First-principles data

Task: estimate the DFT-LDA result for NiPt2PdSi4 (Pm, No. 6).
Answer: ΔE_f -0.66 eV/atom

Task: estimate the r2SCAN meta-GGA result for Lu3Ru2Zn4 (C2/m, No. 12).
Answer: density of states N(E) averaged over approximately E_F ± 0.2 eV 0.445 states/eV per atom, G_Hill 33.90 GPa, VRH-averaged elastic modulus E 90.87 GPa, Poisson's ratio (Voigt–Reuss–Hill average) 0.340, polycrystalline longitudinal sound velocity 3.709 km s⁻¹ and polycrystalline shear wave velocity 1.826 km s⁻¹